Computed values

regular indium-oxygen bond near the interface of amorphous SiO₂ on amorphous InGaZnO₄ (1.8 Å into the amorphous InGaZnO4 from interface 1, total charge 0, reaction: In-O + H2 → In-H + H-O) was studied in r2SCAN+rVV10 (remark: one path at one site in one model; not checked against measurements), where its ΔE_IS vs. neutral site + H₂(g) equals 0.73 eV, its E_TS relative to neutral site + H₂(g) equals 0.98 eV and its energy of the final state with respect to the neutral site plus free H₂ equals 0.93 eV.
The reaction Si-O + H2 → Si-H + H-O of one molecule with one Si-O bond in a-Si₂N₂O (representative scissile bond of 1.64 Å, attacked Si center bearing 1 O and 3 N, departing O 2-fold coordinated by Si with a bond angle of 157°) was studied in r2SCAN+rVV10 (remark: barely checked against measurements; a learned potential made the glass; probably about 0.2 eV too low, to judge by coupled cluster on molecules), where its saddle-point energy (isolated molecule + pristine glass taken as zero) equals 2.84 eV and its activation energy E_a from the lowest-energy pre-reaction state at the bond equals 2.77 eV.